Computed values

At the r²SCAN level, the (103) face of ordered CuTe0.5S0.5 in P-4m2 shows a specific surface energy of 0.4 J m-2.

At the r²SCAN level, the (102) face of Ga10NiY3 in Pmmm (no spin) shows a specific surface energy of 1.1 J m-2.

According to r²SCAN, the (311) face of Co6Pa2B in Fm-3m has a specific surface energy of 2.2 J m-2.

At the r²SCAN level, the (001) face of Zn3Sr2O5 in Immm shows a specific surface energy of 1.0 J m-2.

At the r2SCAN+rVV10 level, the (210) face of Sn2Zn2As3P in C2 shows a specific surface energy of 0.9 J m-2.

According to r²SCAN, the (311) face of Zr2Ca3O7 in Cmcm has a specific surface energy of 1.3 J m-2.

At the r²SCAN level, the (21-31) face of Ga3Ni4Ge in R3 (no spin) shows a specific surface energy of 1.4 J m-2.

At the r²SCAN level, the (021) surface of ScAl7N8 in Cm shows a specific surface energy of 2.1 J m-2.

At the r2SCAN+rVV10 level, the (111) face of beta-TaON in P21/c shows a specific surface energy of 1.8 J m-2.

According to r²SCAN, the (100) face of tetragonal double perovskite WCaSr2O6 has a specific surface energy of 1.1 J m-2.

At the r2SCAN+rVV10 level, the (100) face of BiYBa2O6 in Fm-3m shows a specific surface energy of 1.2 J m-2.

According to r²SCAN, the (103) face of Ag2BaF4 in I41/a (remark: perhaps lowered by a distortion) has a specific surface energy of 0.4 J m-2.